First-principles data

| Compound | System | Functional | Interatomic distance r(Zr-O) for the bond to the departing group [angstrom] | Internuclear separation R(Zr–F) of the new bond [angstrom] | Entering group–reaction centre–leaving group bond angle [deg] |
|---|---|---|---|---|---|
| first intermediate of Zr–O bond scission in Zr(OH)3-OZr(OH)3 (ZrO2 cluster model) by HF in water | 2 further explicit waters, etchant at 1 mol/L, a path on which the metal first binds the new group; at this point: with the bond whole and a new group other than water on the metal | B3LYP-D4/C-PCM | 1.981 | 2.015 | 103 |